First-principles data

DFT (LDA) run on Au2PdNi3Ta2 [Ibam], Ibam ordering, 25% unlike pairs finished: density of states within about 0.4 eV of the Fermi level = 0.719 states/eV per atom
PBEsol+DMFT run on TiCu2Zn [P4/mmm], on the lattice of MnCu2Zn finished: largest lasting moment of a d shell in the paramagnet = 0.312 μB, largest instantaneous moment of a d shell = 1.695 μB, mass enhancement of the quasiparticles = 1.214
MACE-MPA-0 (machine-learned potential) run on AuMoZr2 [P4/mmm] finished: formation energy = -0.32 eV per atom
HSE12s run on TaTiNbW4Cr [R-3m], R-3m order with 100% unlike pairs (remark: doubtful: it includes the strain energy of another functional's geometry) finished: energy relative to the R3m order = -0.440 meV/atom
r2SCAN+rVV10 run on C4H6Cl10Si4 [P-1] finished: calculated band gap = 5.64 eV
MS1 run on MoCr4N3 [P6_3/mmc] (remark: not the ground state) finished: magnetic moment = 1.16 μB per atom
r2SCAN+D3(BJ) run on C10H24Cu2N4O8 [P-1], external pressure of 2 GPa (remark: not the ground state; doubtful: two programs disagree under rVV10) finished: lattice constant b = 8.006 Å, lattice constant c = 7.944 Å
DFT (r2SCAN) run on Sr2NiWO6 [I4/m], +2% uniaxial strain along [001] (remark: doubtful) finished: hole mass (harmonic mean over directions) = 0.768 m_e